r²SCAN+U+rVV10 predicts that triclinic Cd₂Cl₈CsV in P1̄ has a minimum vanadium–chlorine bond distance d_min of 2.34 angstrom, a minimum cadmium–chlorine bond distance d_min of 2.39 angstrom and a minimum cesium–chlorine bond distance d_min of 3.52 angstrom.

r2SCAN gives tetragonal AuCaCuSi₂ in I4̄m2 an ε2^inter(0.5 eV) of 18, an ε2^inter(0.75 eV) of 24, an ε2^inter(1 eV) of 22, an ε2^inter(1.25 eV) of 13, an ε2^inter(1.5 eV) of 11 and an ε2^inter(2 eV) of 7.5.